Simulation summary

## gaseous BMe2(Me-amd), name: (N,N'-dimethylacetamidinato)dimethylborane
binary-encounter-Bethe (BEB) theory on G0W0 levels//ωB97X-D3(BJ) results
remark: not checked against measurements
total electron-impact ionization cross section Q_ion(10 eV): 0.312 Å²
total electron-impact ionization cross section Q_ion(12 eV): 1.15 Å²
total electron-impact ionization cross section Q_ion(15 eV): 3.47 Å²
total electron-impact ionization cross section Q_ion(20 eV): 8.94 Å²
total electron-impact ionization cross section Q_ion(30 eV): 16.9 Å²
total electron-impact ionization cross section Q_ion(50 eV): 23.3 Å²

## tungsten grain-boundary diffusion along the CSL Σ5 (210)[001] symmetric tilt boundary in face-centred cubic rhodium
RPBE results
remark: the same calculation in r2SCAN missed its lab check
W_Rh–V_Rh pair migration barrier along [001]: 1.35 eV
W_Rh–V_Rh pair migration barrier along [1-20]: 1.56 eV
E_m of the W interstitial/interstitialcy along [001]: 0.97 eV
E_m of the W interstitial/interstitialcy along [1-20]: 1.35 eV